Computed values

compound & symmetry & system & functional & remark & result \\
\hline
hcp Zn & P63/mmc & - & PBE+D3(BJ) & - & density of states within about 0.2 eV of the Fermi level 0.193 states/eV per atom; mean Fermi velocity 14.68 10⁵ m/s \\
monoclinic Pt1 Se2 Te2 V1 & P2/m, no. 10 & - & vdW-DF2 & - & density of states within about 0.2 eV of the Fermi level 0.593 states/eV per atom; spin polarisation near the Fermi level 39.72 %; largest spin moment on one atom 1.674 μB \\
rhombohedral C3 Hf2 N1 Zr2 & R$\bar{3}$m, no. 166 & - & GGA-PBEsol & - & density of states within about 0.2 eV of the Fermi level 0.170 states/eV per atom \\
monoclinic Ga1 S2 Se2 V1 & Pm, no. 6 & +1.2% shear, axes [001] and [010] & PBE+D3(BJ) & - & density of states within about 0.2 eV of the Fermi level 0.484 states/eV per atom; spin polarisation near the Fermi level 17.41 %; energy relative to the unstrained cell 0.298 meV/atom; shear stress 0.403 GPa \\
hexagonal MoN (molybdenum mononitride) & P6$_3$/mmc, no. 194 & (0001) in-plane biaxial strain of +3%, no out-of-plane cell relaxation & DFT-LDA & - & density of states within about 0.2 eV of the Fermi level 0.441 states/eV per atom \\
AlIn3N2As2 & Pm & -2.25% uniaxial strain along [100], other dimensions held & GGA-PBEsol & - & density of states within about 0.2 eV of the Fermi level 0.117 states/eV per atom; energy relative to the unstrained cell 3.104 meV/atom; uniaxial stress, positive in tension -2.265 GPa \\
hexagonal Mo1 Re1 S4 & P$\bar{6}$m2, no. 187 & 6 GPa & DFT-LDA & - & density of states within about 0.2 eV of the Fermi level 0.464 states/eV per atom \\
PdAg2Sn & Fm-3m & - & GGA-PBE & - & density of states within about 0.2 eV of the Fermi level 0.360 states/eV per atom; mean Fermi velocity 8.966 10⁵ m/s; Drude plasma energy (mean over directions) 6.683 eV; resistivity times mean free path, ρλ (mean over directions) 10.62 10⁻¹⁶ Ω m² \\
Pb7Si & P3m1 & - & r²SCAN+D3(BJ) & - & density of states within about 0.2 eV of the Fermi level 0.308 states/eV per atom \\
Ni6CdAlC2 & P4/mmm & on the lattice of Ni6ZnAlC2 & GGA-PBE & - & density of states within about 0.2 eV of the Fermi level 0.529 states/eV per atom \\
hexagonal Fe1 Nb1 S4 & P$\bar{6}$m2, no. 187 & - & SCAN & - & density of states within about 0.2 eV of the Fermi level 0.418 states/eV per atom; spin polarisation near the Fermi level -37.90 %; largest spin moment on one atom 2.317 μB \\
hexagonal Al7 Ni1 & P$\bar{6}$m2, no. 187 & - & BLYP & - & density of states within about 0.2 eV of the Fermi level 0.421 states/eV per atom \\
D023 hafnium trialuminide & - & +2% [001] uniaxial strain & DFT-LDA & - & density of states within about 0.2 eV of the Fermi level 0.264 states/eV per atom \\
orthorhombic Nb1 O4 W1 & Cmmm, no. 65 & - & rev-vdW-DF2 & - & density of states within about 0.2 eV of the Fermi level 0.504 states/eV per atom \\
cubic Ni1 Pd1 & Pm$\bar{3}$m, no. 221 & - & revPBE & - & density of states within about 0.2 eV of the Fermi level 1.460 states/eV per atom; mean Fermi velocity 2.816 10⁵ m/s; spin polarisation near the Fermi level -76.67 %; largest spin moment on one atom 0.856 μB \\
tetragonal CuAlO$_2$ (cuprous aluminate) & I4mm, no. 107 & 8 GPa & PBE+D3(BJ) & - & density of states within about 0.2 eV of the Fermi level 0.316 states/eV per atom; mean Fermi velocity 3.143 10⁵ m/s \\
tetragonal Fe1 Mn2 O6 V1 & P4/mmm, no. 123 & - & r²SCAN & - & density of states within about 0.2 eV of the Fermi level 0.220 states/eV per atom; spin polarisation near the Fermi level -31.62 %; largest spin moment on one atom 4.608 μB \\
tetragonal Ge1 Mo1 Si3 W1 & P4mm, no. 99 & - & r²SCAN & - & density of states within about 0.2 eV of the Fermi level 0.074 states/eV per atom \\
trigonal Ni2 Pd1 & P$\bar{3}$m1, no. 164 & - & SCAN & - & density of states within about 0.2 eV of the Fermi level 1.106 states/eV per atom; mean Fermi velocity 3.235 10⁵ m/s; spin polarisation near the Fermi level -72.34 %; largest spin moment on one atom 0.857 μB \\
rhombohedral As3 F3 Ni2 Ti2 & R3, no. 146 & - & GGA-PBE & - & density of states within about 0.2 eV of the Fermi level 0.699 states/eV per atom \\
hcp elemental silver & P6$_3$/mmc, no. 194 & (10$\bar{1}$0) in-plane biaxial strain of +2.4%, no out-of-plane cell relaxation & GGA-PBEsol & - & density of states within about 0.2 eV of the Fermi level 0.292 states/eV per atom; mean Fermi velocity 13.09 10⁵ m/s; energy relative to the unstrained cell 14.55 meV/atom; mean in-plane stress, positive in tension 5.420 GPa \\
hexagonal Mo1 S4 Ta1 & P$\bar{6}$m2, no. 187 & - & rSCAN & - & density of states within about 0.2 eV of the Fermi level 0.375 states/eV per atom \\
CsCl-type TiRu & - & - & GGA-PBEsol & - & density of states within about 0.2 eV of the Fermi level 0.251 states/eV per atom; mean Fermi velocity 7.346 10⁵ m/s; shear modulus (Hill average) 116.5 GPa; Young's modulus (Hill average) 299.7 GPa; elastic constant C11 450.7 GPa; elastic constant C12 126.3 GPa \\
PtPdNi2 & I-4m2 & - & GGA-PBE & - & density of states within about 0.2 eV of the Fermi level 1.457 states/eV per atom; mean Fermi velocity 2.557 10⁵ m/s; spin polarisation near the Fermi level -65.28 %; largest spin moment on one atom 0.777 μB \\
hexagonal As3 La1 Sb2 & P$\bar{6}$m2, no. 187 & - & DFT-LDA & doubtful & density of states within about 0.2 eV of the Fermi level 0.343 states/eV per atom \\
theta-CuGa$_2$ & - & - & PBE+D3(BJ) & - & density of states within about 0.2 eV of the Fermi level 0.265 states/eV per atom; mean Fermi velocity 10.68 10⁵ m/s \\
rhombohedral Cr3 O6 Ti1 & R3, no. 146 & +2% [1$\bar{1}$00] uniaxial strain & GGA-PBEsol & - & density of states within about 0.2 eV of the Fermi level 0.365 states/eV per atom; spin polarisation near the Fermi level -99.72 %; largest spin moment on one atom 2.177 μB; energy relative to the unstrained cell 1.901 meV/atom; uniaxial stress, positive in tension 3.526 GPa \\
orthorhombic Au1 Ga3 & Amm2, no. 38 & +3% shear, axes [010] and [100] & r²SCAN & - & density of states within about 0.2 eV of the Fermi level 0.335 states/eV per atom; mean Fermi velocity 10.89 10⁵ m/s \\
trigonal N3 Nb1 Ta1 V1 & P3m1, no. 156 & - & GGA-PBE & doubtful & density of states within about 0.2 eV of the Fermi level 0.111 states/eV per atom \\
HfZrTiN3 & P3m1 & +0.75% biaxial strain in the (0001) plane & GGA-PBE & - & density of states within about 0.2 eV of the Fermi level 0.362 states/eV per atom; energy relative to the unstrained cell 1.645 meV/atom; mean in-plane stress, positive in tension 3.293 GPa \\
rhombohedral Ni$_3$B (trinickel boride) & R$\bar{3}$c, no. 167 & - & WC & doubtful & density of states within about 0.2 eV of the Fermi level 0.459 states/eV per atom \\
cubic As1 Ga1 Ni1 & F$\bar{4}$3m, no. 216 & - & r²SCAN & - & density of states within about 0.2 eV of the Fermi level 0.308 states/eV per atom; mean Fermi velocity 6.957 10⁵ m/s \\